Calculated properties

1. scandium aluminate(11-20) surface (R3c), d_slab = 10.1 Å: PBE EA 2.53 eV
2. LuTaO4 (Pc), (010) surface, 15.3 Å film: PBE EA 3.42 eV
3. CuPt-ordered GaP0.5As0.5(11-20) surface, d_slab = 7.8 Å: PW91 EA 3.97 eV
4. Na2PS3 (C2/m), (110) surface, 5.6 Å film: LDA EA 1.97 eV
5. ZrSSe (P-3m1), 2D slab, N = 2 layers: LDA EA 5.45 eV
6. ordered In0.6Ga0.4P(100) surface (I-4m2), d_slab = 8.2 Å: PBE+D3 EA 3.97 eV
7. SnSiO4 (C2221), (110) surface, 15.8 Å film: PBEsol EA 5.83 eV
8. ordered ZrS1.5Se0.5, 2D slab: PBEsol EA 5.36 eV
9. Sb2S3 (R-3m), sheet, 2 layers: HSE06@PBE EA 4.92 eV
10. Cd3Zn2S5 (Cm), (010) surface, 5.9 Å film: PBEsol EA 3.96 eV
11. wurtzite AlP (P63mc), (10-10) surface, 16.7 Å film: rSCAN EA 3.88 eV
12. InAlPAs (R3m), (11-20) surface, 12.2 Å film: r²SCAN+rVV10 EA 4.10 eV
13. Ge2N2O(010) surface (Cmc21), d_slab = 11.6 Å: PBE+D3(BJ) EA 4.68 eV
14. trigonal Te (P3121), (0001) surface, 11.9 Å film: HSE03 EA 4.96 eV [experiment: Te (P3121): electron affinity 4.6 eV]
15. wurtzite InAs (P63mc), (10-10) surface, 14.9 Å film: LDA EA 4.58 eV [experiment: InAs (F-43m): electron affinity 4.9 eV (300 K)]
16. ordered LiCl0.5I0.5(11-20) surface (R-3m), d_slab = 10.0 Å: RPBE EA 1.76 eV